First-principles data

Formula & Space group & Theory & Shear modulus [GPa] & Young's modulus [GPa] \\
\hline
Sc₄In₂N₃ & R-3m & r2SCAN meta-GGA & 63.9 & 164 \\
Sr2Ir6TlGe2Si2As2 & I4/mmm & r2SCAN meta-GGA & 46 & 116 \\
W₂NiRu & Cmcm & r2SCAN meta-GGA & 125 & 330 \\
Sr8Sn8HF31 & P1 & r2SCAN+rVV10 & 9 & 24 \\
HfZrC & R3m & r2SCAN meta-GGA & 65 & 168 \\
CdZnGaAlSbAsS₂ & P2₁ & r2SCAN meta-GGA & 31 & 80 \\
Y2Te3 & R-3m & r2SCAN+D4 & 14 & 36 \\
HfTiO4 & P21212 & r2SCAN meta-GGA & 90 & 238 \\
Li2Pd2Al & I4/mmm & DFT (PBEsol) & 36 & 86 \\
Re₂RuN & P-6m2 & r2SCAN meta-GGA & 205 & 526 \\
Cd(SH)Br & P63mc & r2SCAN+rVV10 & 9 & 24 \\
USc₆C₆ & P1 & r2SCAN meta-GGA & 87 & 213 \\